When the vapor-phase conversion of Rh(C$_2$H$_5$)$_2$Cl and Zn(C$_2$H$_5$)$_2$ into Rh(C$_2$H$_5$)$_3$ and Zn(C$_2$H$_5$)Cl by exchange of ligands is calculated with ωB97M-V//ωB97X-D3(BJ), the Eckart tunneling correction factor for the highest transition state at 100 °C is 1, the Eckart tunneling correction factor for the highest transition state at 200 °C is 1, the Eckart tunneling correction factor for the highest transition state at 300 °C is 1 and the Eckart tunneling correction factor for the highest transition state at 400 °C is 1.

We ran ωB97M-V//ωB97X-D3(BJ) on the gas-phase protolysis Sc(Me-amd)Cp2 + HCl → Sc(Me-amd)CpCl + CpH (Me-amd: N,N'-dimethylacetamidinate) and found that its Eckart tunneling correction factor for the highest transition state at 100 °C is 1.8, its Eckart tunneling correction factor for the highest transition state at 200 °C is 1.5, its Eckart tunneling correction factor for the highest transition state at 300 °C is 1.3 and its Eckart tunneling correction factor for the highest transition state at 400 °C is 1.2.

When TaI$_5$ + SiHCl$_3$ → Ta(SiCl$_3$)I$_4$ + HI (silylation, gas phase) is calculated with ωB97M-V//ωB97X-D3(BJ), the Eckart tunneling correction factor for the highest transition state at 100 °C is 1, the Eckart tunneling correction factor for the highest transition state at 200 °C is 1, the Eckart tunneling correction factor for the highest transition state at 300 °C is 1 and the Eckart tunneling correction factor for the highest transition state at 400 °C is 1.

We ran ωB97M-V//ωB97X-D3(BJ) on the gas-phase addition MoO2Br2 + SiH3N(CH3)2 → MoO(N(CH3)2)(SiH3O)Br2 and found that its Eckart tunneling correction factor for the highest transition state at 100 °C is 1, its Eckart tunneling correction factor for the highest transition state at 200 °C is 1, its Eckart tunneling correction factor for the highest transition state at 300 °C is 1 and its Eckart tunneling correction factor for the highest transition state at 400 °C is 1.

We ran ωB97M-V//ωB97X-D3(BJ) on the gas-phase ligand exchange PtH(CH3)(cod) + SiH4 → PtH2(cod) + SiH3CH3 (cod: 1,5-cyclooctadiene) and found that its Eckart tunneling correction factor for the highest transition state at 100 °C is 1.1, its Eckart tunneling correction factor for the highest transition state at 200 °C is 1, its Eckart tunneling correction factor for the highest transition state at 300 °C is 1 and its Eckart tunneling correction factor for the highest transition state at 400 °C is 1.

We ran ωB97M-V//ωB97X-D3(BJ) on the gas-phase reaction Ti(N(CH3)2)4 + SiH3NHSiH3 → Ti(N(SiH3)2)(N(CH3)2)3 + HN(CH3)2 (second reactant: a molecular model of an imide bridge; surface modeled: silicon nitride) and found that its Eckart tunneling correction factor for the highest transition state at 100 °C is 1, its Eckart tunneling correction factor for the highest transition state at 200 °C is 1, its Eckart tunneling correction factor for the highest transition state at 300 °C is 1 and its Eckart tunneling correction factor for the highest transition state at 400 °C is 1.

When the gas-phase ligand exchange Rh(acac)(cod) + BCl$_3$ → Rh(cod)Cl + BCl$_2$OC(CH$_3$)(CHC(CH$_3$)(O)) (acac: acetylacetonate, cod: 1,5-cyclooctadiene) is calculated with ωB97M-V//ωB97X-D3(BJ), the Eckart tunneling correction factor for the highest transition state at 100 °C is 1, the Eckart tunneling correction factor for the highest transition state at 200 °C is 1, the Eckart tunneling correction factor for the highest transition state at 300 °C is 1 and the Eckart tunneling correction factor for the highest transition state at 400 °C is 1.

When WCl$_6$ + CH$_3$SH → W(CH$_3$S)Cl$_5$ + HCl (gas-phase protonolysis) is calculated with ωB97M-V//ωB97X-D3(BJ) (ωB97X-V for some structures), the Eckart tunneling correction factor for the highest transition state at 100 °C is 1.2, the Eckart tunneling correction factor for the highest transition state at 200 °C is 1.1, the Eckart tunneling correction factor for the highest transition state at 300 °C is 1.1 and the Eckart tunneling correction factor for the highest transition state at 400 °C is 1.1.

We ran ωB97M-V//ωB97X-D3(BJ) on the gas-phase abstraction step [Ru(cymene)(tmm)] + CH$_3$ → [Ru(cyclo[C(CH(CH$_3$)$_2$)CHCHC(CH$_2$)CHCH])(tmm)] + CH$_4$ (cymene: p-cymene, tmm: trimethylenemethane) and found that its Eckart tunneling correction factor for the highest transition state at 100 °C is 12, its Eckart tunneling correction factor for the highest transition state at 200 °C is 4.2, its Eckart tunneling correction factor for the highest transition state at 300 °C is 2.6 and its Eckart tunneling correction factor for the highest transition state at 400 °C is 2.

When SiHF$_2$N(CH$_3$)$_2$ + HF → SiF$_3$N(CH$_3$)$_2$ + H$_2$ (gas-phase protonolysis) is calculated with ωB97M-V//ωB97X-D3(BJ), the Eckart tunneling correction factor for the highest transition state at 100 °C is 1.9, the Eckart tunneling correction factor for the highest transition state at 200 °C is 1.5, the Eckart tunneling correction factor for the highest transition state at 300 °C is 1.3 and the Eckart tunneling correction factor for the highest transition state at 400 °C is 1.2.

We ran ωB97M-V//ωB97X-D3(BJ) on the gas-phase protolysis Sc(MeCp)3 + CH3OH → Sc(CH3O)(MeCp)2 + MeCpH (MeCpH: 1-methylcyclopentadiene) and found that its Eckart tunneling correction factor for the highest transition state at 100 °C is 1, its Eckart tunneling correction factor for the highest transition state at 200 °C is 1, its Eckart tunneling correction factor for the highest transition state at 300 °C is 1 and its Eckart tunneling correction factor for the highest transition state at 400 °C is 1.

When the vapor-phase conversion of HfF$_4$ and SiCl(CH$_3$)$_3$ into HfClF$_3$ and SiF(CH$_3$)$_3$ by exchange of ligands is calculated with ωB97M-V//ωB97X-D3(BJ), the Eckart tunneling correction factor for the highest transition state at 100 °C is 1, the Eckart tunneling correction factor for the highest transition state at 200 °C is 1, the Eckart tunneling correction factor for the highest transition state at 300 °C is 1 and the Eckart tunneling correction factor for the highest transition state at 400 °C is 1.

When the gas-phase ligand exchange Ti(N(CH3)2)3Cp + Al(CH3)3 → Ti(N(CH3)2)2(CH3)Cp + Al(N(CH3)2)(CH3)2 is calculated with ωB97M-V//ωB97X-D3(BJ), the Eckart tunneling correction factor for the highest transition state at 100 °C is 1, the Eckart tunneling correction factor for the highest transition state at 200 °C is 1, the Eckart tunneling correction factor for the highest transition state at 300 °C is 1 and the Eckart tunneling correction factor for the highest transition state at 400 °C is 1.

When the gas-phase abstraction Ru(MeCp)2 + OH → Ru(cyclo[C(CH2)CHCHCHCH])(MeCp) + H2O is calculated with ωB97M-V//ωB97X-D3(BJ), the Eckart tunneling correction factor for the highest transition state at 100 °C is 1, the Eckart tunneling correction factor for the highest transition state at 200 °C is 1, the Eckart tunneling correction factor for the highest transition state at 300 °C is 1 and the Eckart tunneling correction factor for the highest transition state at 400 °C is 1.

When the protonolysis reaction HfCl$_4$ + CH$_3$C(O)OH → Hf(CH$_3$C(O)O)Cl$_3$ + HCl in the gas phase is calculated with ωB97M-V//ωB97X-D3(BJ), the Eckart tunneling correction factor for the highest transition state at 100 °C is 1, the Eckart tunneling correction factor for the highest transition state at 200 °C is 1, the Eckart tunneling correction factor for the highest transition state at 300 °C is 1 and the Eckart tunneling correction factor for the highest transition state at 400 °C is 1.

When TaBr$_4$F + HF → TaBr$_3$F$_2$ + HBr (gas-phase protonolysis) is calculated with ωB97M-V//ωB97X-D3(BJ), the Eckart tunneling correction factor for the highest transition state at 100 °C is 1, the Eckart tunneling correction factor for the highest transition state at 200 °C is 1, the Eckart tunneling correction factor for the highest transition state at 300 °C is 1 and the Eckart tunneling correction factor for the highest transition state at 400 °C is 1.

We ran ωB97M-V//ωB97X-D3(BJ) on the gas-phase ligand exchange SiH2I2 + SiH2I2 → SiHI3 + SiH3I and found that its Eckart tunneling correction factor for the highest transition state at 100 °C is 1, its Eckart tunneling correction factor for the highest transition state at 200 °C is 1, its Eckart tunneling correction factor for the highest transition state at 300 °C is 1 and its Eckart tunneling correction factor for the highest transition state at 400 °C is 1.

When the oxidative addition reaction Cu(acac)(g) + CH$_3$CH$_2$I(g) → Cu(C$_2$H$_5$)(acac)I(g) (acac: acetylacetonate) is calculated with ωB97M-V//ωB97X-D3(BJ), the Eckart tunneling correction factor for the highest transition state at 100 °C is 1, the Eckart tunneling correction factor for the highest transition state at 200 °C is 1, the Eckart tunneling correction factor for the highest transition state at 300 °C is 1 and the Eckart tunneling correction factor for the highest transition state at 400 °C is 1.

When the gas-phase ligand exchange Rh(C2H4)2(acac) + SiH3N(CH3)2 → Rh(N(CH3)2)(C2H4)2 + SiH3OC(CH3)(CHC(CH3)(O)) (acac: acetylacetonate) is calculated with ωB97M-V//ωB97X-D3(BJ), the Eckart tunneling correction factor for the highest transition state at 100 °C is 1, the Eckart tunneling correction factor for the highest transition state at 200 °C is 1, the Eckart tunneling correction factor for the highest transition state at 300 °C is 1 and the Eckart tunneling correction factor for the highest transition state at 400 °C is 1.

When the gas-phase insertion RuCl2(CO)3 + SiCl2 → Ru(SiCl3)Cl(CO)3 is calculated with ωB97M-V//ωB97X-D3(BJ) (ωB97X-V for some structures), the Eckart tunneling correction factor for the highest transition state at 100 °C is 1, the Eckart tunneling correction factor for the highest transition state at 200 °C is 1, the Eckart tunneling correction factor for the highest transition state at 300 °C is 1 and the Eckart tunneling correction factor for the highest transition state at 400 °C is 1.

When the gas-phase protolysis Nb(CH3)3Cl2 + HI → Nb(CH3)2Cl2I + CH4 is calculated with ωB97M-V//ωB97X-D3(BJ), the Eckart tunneling correction factor for the highest transition state at 100 °C is 1.1, the Eckart tunneling correction factor for the highest transition state at 200 °C is 1.1, the Eckart tunneling correction factor for the highest transition state at 300 °C is 1 and the Eckart tunneling correction factor for the highest transition state at 400 °C is 1.

We ran ωB97M-V//ωB97X-D3(BJ) on MoF$_5$ + HCOOH → Mo(HCOO)F$_4$ + HF (gas-phase protonolysis) and found that its Eckart tunneling correction factor for the highest transition state at 100 °C is 1, its Eckart tunneling correction factor for the highest transition state at 200 °C is 1, its Eckart tunneling correction factor for the highest transition state at 300 °C is 1 and its Eckart tunneling correction factor for the highest transition state at 400 °C is 1.

When the gas-phase protolysis Pt(CH3)2(cod) + PH3 → Pt(CH3)(PH2)(cod) + CH4 (cod: 1,5-cyclooctadiene) is calculated with ωB97M-V//ωB97X-D3(BJ), the Eckart tunneling correction factor for the highest transition state at 100 °C is 1.7, the Eckart tunneling correction factor for the highest transition state at 200 °C is 1.4, the Eckart tunneling correction factor for the highest transition state at 300 °C is 1.2 and the Eckart tunneling correction factor for the highest transition state at 400 °C is 1.2.

When the gas-phase protolysis Ta(CH3O)2Cl3 + CH3OH → Ta(CH3O)3Cl2 + HCl is calculated with ωB97M-V//ωB97X-D3(BJ), the Eckart tunneling correction factor for the highest transition state at 100 °C is 1, the Eckart tunneling correction factor for the highest transition state at 200 °C is 1, the Eckart tunneling correction factor for the highest transition state at 300 °C is 1 and the Eckart tunneling correction factor for the highest transition state at 400 °C is 1.